{"compound": "Sc2Se3", "space_group": "R-3c, no. 167", "method": "GGA-PBEsol", "remark": "doubtful", "total (electronic + ionic) dielectric constant": 26}
{"compound": "tetragonal SiS2", "space_group": "I-42d", "system": "+2.25% shear strain between [110] and [001]", "method": "r²SCAN", "total (electronic + ionic) dielectric constant": 7}
{"compound": "YInO3", "space_group": "Pnma", "method": "r²SCAN", "total (electronic + ionic) dielectric constant": 35, "experiment": "YInO3 (hexagonal, P63cm): static permittivity 10 (298 K, impedance analysis)"}
{"compound": "Ga2Al3P4As", "space_group": "Imm2, no. 44", "method": "r²SCAN", "total (electronic + ionic) dielectric constant": 10}
{"compound": "BaCdOS", "space_group": "P63mc, no. 186", "method": "r²SCAN", "total (electronic + ionic) dielectric constant": 11}
{"compound": "vacancy-ordered double perovskite Rb2TiCl6", "method": "GGA-PBEsol", "total (electronic + ionic) dielectric constant": 8}
{"compound": "BaCaS2", "space_group": "P63/mmc, no. 194", "method": "GGA-PBEsol", "total (electronic + ionic) dielectric constant": 12}
{"compound": "Na2ZrO3", "space_group": "C2/c, no. 15", "method": "GGA-PBEsol", "total (electronic + ionic) dielectric constant": 8}